DFT results

When Nb5Te4 [I4/m] (r2SCAN structure) is calculated with r2SCAN + SOC, the ρλ along the a axis at constant λ is 31.4 ×10⁻¹⁶ Ω m², the ρλ along the c axis at constant λ is 16.6 ×10⁻¹⁶ Ω m² and the ρλ product (constant mean free path, from the direction-averaged conductivity) is 24.2 ×10⁻¹⁶ Ω m². When an antiparallel bilayer of MoSe2 with its upper layer shifted 7/12 of the cell's long diagonal from AbA AcA stacking (sites lettered from the bottom, anions in capitals, AbA BaB is at 1/3) is calculated with r2SCAN+rVV10 (remark: not checked against measurements), the total energy relative to the AbA BaB configuration is 23.82 meV per unit cell and the van der Waals gap (distance between facing atomic planes) is 3.384 angstrom. When gaseous [(CuI)2]⁺ (doublet, cation of: copper monoiodide dimer) is calculated with ωB97X-D3(BJ), the harmonic normal-mode frequency no. 1 of 6 counted from the lowest is 26 cm^-1, the harmonic normal-mode frequency no. 2 of 6 counted from the lowest is 81 cm^-1, the harmonic normal-mode frequency no. 3 of 6 counted from the lowest is 161 cm^-1, the harmonic normal-mode frequency no. 4 of 6 counted from the lowest is 207 cm^-1, the harmonic normal-mode frequency no. 5 of 6 counted from the lowest is 225 cm^-1 and the harmonic normal-mode frequency no. 6 of 6 counted from the lowest is 250 cm^-1. When the formation of the YFCl⁺/Cl⁻ ion pair in electron collisions with free YFCl2 molecules is calculated with CCSD(T)//ωB97X-D3(BJ) (remark: not checked against measurements), the thermochemical onset at 0 K is 8.33 eV.